At the r²SCAN+rVV10 level, K4MnTe8Y3 (R-3m) shows a magnetisation of 0.086 T and a spin polarisation at Fermi level of 85 %.
According to r²SCAN, CaLaPt (Amm2) has a permittivity at 633 nm (ε1) of -6.2 and a permittivity at 633 nm (ε2) of 12.
According to r²SCAN, FGe4Na5O16Pr4 (I-4) has a bulk over shear modulus of 2.35, a longitudinal sound speed of 5.31 km/s, a transverse sound speed of 2.76 km/s, a mean sound speed of 3.09 km/s, a Debye temperature of 382 K and a minimum lattice thermal conductivity of 1.0 W/(m K).
According to HSE, Cl2HfS2 (C2/m) has a calculated band gap of 2.55 eV.